Co2Al5 in C2/m ((100) in-plane biaxial strain of +1.6%) was studied in DFT-LDA, where its largest Co–ligand distance in the first coordination shell equals 2.713 Å and its (100) out-of-plane strain equals -1.430 %.